Computed values

crystal  symmetry  case  theory  remark  result
reaction cyclo[C(CH2CH3)(SiH)CHCHCHCH]* → (EtCp)* + SiH* on Ni/Si-terminated NiSi(010) (axes b < a < c)  -  -  harmonic transition-state theory on rev-vdW-DF2  this method missed its lab check on barriers  log10 of the forward rate constant in s⁻¹ at 200 °C 5.9; log10 of the forward rate constant in s⁻¹ at 300 °C 7.2; log10 of the forward rate constant in s⁻¹ at 400 °C 8.1; base-10 logarithm of the per-site reverse rate constant in s⁻¹ at 300 °C and unit coverages 3.2
amorphous In-Ga mixed oxide with a molar In-to-Ga ratio of 1:1  -  In atom (bonded to 5 O; 2.11 Å from the defect) at an O vacancy (charge +2; the missing O was bonded to 2 In and 1 Ga; nearest metals In at 2.1 Å, In at 2.7 Å, Ga at 3.0 Å, Ga at 3.1 Å and Ga at 3.2 Å)  r2SCAN  not checked against measurements; a learned potential made the glass; includes a lasting rearrangement of the glass; without the cell's charged background, about 0.2 eV higher per unit of positive charge; with the core hole its sign may differ  initial-state In 1s core-level shift (CLS) from the mean In binding energy in the defect-free film 0.20 eV; In 1s BE shift (initial state only, same atom, defective minus pristine) 0.03 eV
amorphous SiO2 surface bearing 4.1 OH groups per nm²  -  reaction O-[C3H9Si]* + MoCl5 → O-MoCl4* + [C3H9Si]Cl at a full inhibitor layer of (dimethylamino)trimethylsilane (bound by SiMe3(NMe2) + H* → SiC3H9* + C2H7N; 2.8 per nm²), less one molecule per cell,, 1.45 nm² cell, gas at 10 Pa  transition-state theory on r²SCAN+rVV10  not checked against measurements; an unconfirmed saddle; one patch of a glass that a learned potential made; the slab has a lower form; with estimated vibrations  log10(A / s⁻¹) for the reaction from the adsorbed state at 400 °C 12.1; log k (base 10, k in s⁻¹) for the surface reaction from the adsorbed state at 400 °C -1.2
the gas-phase dissociative electron attachment e⁻ + BuPO3H2 → CH3CH2CH2CH2P(O)OH⁻ + OH  -  parent molecule: butylphosphonic acid  B2GP-PLYP-D3(BJ)//ωB97X-D3(BJ)  not checked against measurements  0 K thermochemical threshold energy 3.25 eV
polar orthorhombic (Pca21) Hf0.5Zr0.5O2  -  clamped to the polar phase's (001) plane at -3% biaxial strain, in its own lowest orientation, one quasi-random Hf16Zr16O64 cell  LDA  not checked against measurements  total energy difference with respect to the Pca2_1 ferroelectric film -66.4 meV per formula unit
wurtzite AlN with an Y cation site fraction of 8.33% and every dopant column along c fully occupied  -  stress-free, Al44Y4N48 cell, uniform polarization reversal through the layered hexagonal structure  PBEsol  -  ferroelectric polarization P_s along c, half of the total reversal 2P_s 126.6 μC/cm²
hexagonal Zr5Al3C  P63/mcm, No. 193  r2SCAN structure  r²SCAN + spin-orbit coupling  -  a-axis ρ₀λ figure of merit in the constant-mean-free-path approximation 42.8 ×10⁻¹⁶ Ω m²; resistivity–mean free path product for transport along c, constant-λ approximation 7.51 ×10⁻¹⁶ Ω m²; constant-mean-free-path ρλ (harmonic mean over the three principal axes) 16.7 ×10⁻¹⁶ Ω m²
reaction MoBr* + H* → Mo* + HBr* on Mo/N-terminated β-Mo2N(001)  -  -  rev-vdW-DF2  this method missed its lab check; the program warned about an electronic state; probably too high; no saddle, and the path may rise further  top of the proposed energy profile, referenced to the individually adsorbed reactants 2.60 eV
Mo-on-Mo(110) thermal ALD (precursor: Mo(N(CH3)2)4, reactant: Zn(C2H5)2)  -  doses: 10 Pa for 2 s then 100 Pa for 10 s, with 5 s purges  a mean-field microkinetic model on rev-vdW-DF2 (worse than guessing on published processes)  this model missed its lab check; the model has no sink for the precursor's carbon, so any that stays limits growth; saturation is unsure, as dense layers rebuild the surface; no growth of Mo, with solid C favoured; that may be false, as this functional puts deposition too far uphill  net Mo atom uptake per ALD cycle at 300 °C 0.00 atoms/nm²; net Mo atom uptake per ALD cycle at 400 °C 0.00 atoms/nm²
Al0.67Sc0.33N, layered hexagonal, buckling suppressed by constraint, B dopant on 8.33% of cation sites  -  clamped to the wurtzite phase's (0001) plane at -2% biaxial strain, one quasi-random Al28Sc16B4N48 cell  HSE06 on r²SCAN+rVV10 geometries  not checked against measurements  relative energy (wurtzite film = 0) 266.3 meV per formula unit
loss of one N(CH3)2 ligand from Al(N(CH3)2)3Br* to form Al(N(CH3)2)2Br* + N(CH3)2* on the aluminum/scandium-terminated Al3Sc(111) facet  -  -  RPBE//rev-vdW-DF2  -  reaction barrier measured from the adsorbed reactant 0.68 eV
gas-phase dissociative ionization e⁻ + InMe2(NMe2) → InMe2⁺ + NMe2 + 2 e⁻  -  -  ωB97M-V//ωB97X-D3(BJ)  not checked against measurements  0 K thermochemical threshold energy 8.51 eV
clean Ru(0001)  -  ordered monolayer of the thiol C11H24S (R-SH → RS* + ½ H2, R = undecyl), 5.29 molecules per nm², 1 per cell  BEEF-vdW on rev-vdW-DF2 geometries  not checked against measurements  reaction energy per molecule relative to the uncoated surface and gas-phase molecules (negative = favorable) -2.53 eV; work function of the surface without the monolayer 5.23 eV
asymmetric 43.1° grain boundary (3 -15 5)/(13 -9 3) (Σ37) in fcc Cu  -  -  r2SCAN  -  largest Voronoi-vertex distance to the nearest nucleus 2.08 Å
amorphous oxide with a metal composition of In:Ga:Zn = 3:1:2  -  O atom (bonded to 3 Ga; 3.04 Å from the defect) at interstitial H (charge -1; as a hydroxyl; nearest metals Ga at 2.5 Å, In at 2.8 Å, Zn at 2.8 Å, Zn at 3.2 Å and Ga at 3.3 Å)  HSE06 on r²SCAN geometries  such values missed their lab check; a learned potential made the glass; it may ionize in a larger cell; metals trap two of the electrons, and in HSE06 such forms are almost never as stable as charge +1  electric quadrupole coupling constant C_Q of the O-17 nucleus 6.26 MHz
SiH4 adsorbed on bare WC(0001), ending in W  -  coverage 1.14 per nm², intact  r²SCAN+rVV10  at best metastable, as a reacted form is lower in r2SCAN+rVV10  distortion energy of the surface on adsorption 0.11 eV; deformation energy of the adsorbate 1.89 eV; interaction energy of the deformed adsorbate and surface -5.02 eV; nonlocal correlation contribution to the adsorption energy (dispersion) -0.30 eV; adsorption ΔZPE 0.00 eV; highest harmonic wavenumber of the adsorbate 2228 cm^-1